H2O adsorbed on Si-terminated NbSi2(10-12) precovered with 13.7 O per nm², 1.53 nm² cell by rev-vdW-DF2 (remark: the surface itself rearranges; the layer rearranges into a lower form than its reference; the layer has a lower arrangement that the search missed; may include a further rebuilding of the surface) → shortest interfacial O–Si bond, adsorbate O to surface Si 1.88 Å, longest O–H bond in the adsorbed species 1.02 Å
bare Si(111)-(2×2) with adatoms and rest atoms, with adsorbed OH, adsorbed without dissociation, 0.65/nm² by r2SCAN+rVV10 (remark: the gap nearly closes, so it's sensitive to the cell and method) → closest bonding distance of adsorbate O to surface Si 1.66 Å, largest-magnitude change in O-H bond length on adsorption (signed) -0.011 Å